Compound	Space group	Method	Field gradient Vzz at Sb [10²¹ V/m²]	Asymmetry η of the gradient at Sb	Frequency of ¹²¹Sb's highest NQR line [MHz]
SrSbH	P4/nmm	r2SCAN+rVV10	-43.52	0.00	171.4